SrGa4O7 (C2/c) | DFT (r2SCAN) | shortest Ga nearest-neighbour distance: 1.798 Å | maximum first-shell Ga–neighbour separation r_max: 1.888 Å
AlInGaBAs4 (Pm) | hybrid DFT (HSE06) | shortest Ga nearest-neighbour distance: 2.431 Å | maximum first-shell Ga–neighbour separation r_max: 2.535 Å
SrCa2Ga4 (Immm), +3.6% biaxial strain in the (001) plane | DFT (r2SCAN) (remark: doubtful: the k-mesh, or the interpolation on it, may be too coarse) | shortest Ga nearest-neighbour distance: 2.536 Å